Compound, Space group, Case, Theory, Remark, Result
CuAl2, "I4/mcm, No. 140", calcium at the aluminum position, optB86b-vdW on r²SCAN geometries, not checked against measurements, "Ca impurity formation energy, referenced to bulk Ca and bulk Al 0.01 eV"
CaF2, "Fm-3m, No. 225", "lanthanum at the calcium position paired with sodium at the calcium position, lowest formation energy configuration for each q", HSE06 hybrid DFT, the supercell may bias an open shell's anisotropy; not checked against measurements, "change in charged-state formation energy at E_F = VBM, q = +1, hydrostatic ΔV/V = -1.5% 99 meV; change in charged-state formation energy at E_F = VBM, q = +1, hydrostatic ΔV/V = +1.5% -100 meV; formation energy shift for q = +1 at E_F = E_V under -2% in-plane biaxial strain on (001), energetically preferred orientation 203 meV; formation energy shift for q = +1 at E_F = E_V under +2% in-plane biaxial strain on (001), energetically preferred orientation -175 meV; strain-induced shift in formation energy for the lowest-energy defect orientation, uniaxial stress along [110], -1% strain, q = +1, E_F = E_VBM 24 meV; strain-induced shift in formation energy for the lowest-energy defect orientation, uniaxial stress along [110], +1% strain, q = +1, E_F = E_VBM -22 meV"